Computed values

Within r²SCAN, NbW2Au3 in P4/mmm (on the lattice of NbW2Ir3) is found to have an average nearest-neighbor distance of 2.771 Å and a ⟨dNN⟩ (Au site, 12-fold coordination) of 2.781 Å. Within GGA-PBEsol, BAl3P3As in Pm, no. 6 is found to have a bulk modulus K of 92 GPa. GaAl2BN4 in I-4, no. 82 (-3% (001) biaxial strain) was studied in DD-RSH-CAM, where its calculated smallest valence-to-conduction band gap at the same k-point equals 5.237 eV. Within GGA-PBEsol, Mg4TaNbN6 in C2, no. 5 is found to have an orientationally averaged effective hole mass (harmonic average) of 0.620 m_e, a Hill-averaged shear modulus GH of 71.88 GPa, a Young's modulus (Voigt–Reuss–Hill average) of 186.3 GPa, an ω_max(Γ) of the simulation cell of 791.3 cm⁻¹, a Mg2TaN3–Mg2NbN3 mixing energy (C2/c endmembers as reference) of 0.126 meV/atom and a Poisson's ratio (Voigt–Reuss–Hill average) of 0.296.